DFT results

When gaseous Sc(OH)3⁺ (doublet, cation of: trihydroxoscandium) is calculated with ωB97X-D3(BJ), the length of the shortest bond between central Sc and ligand O is 1.800 Å, the largest Sc–O separation between centre and ligand is 1.942 Å, the minimum O-Sc-O angle is 71 deg and the widest angle at scandium between two Sc–O bonds is 125 deg.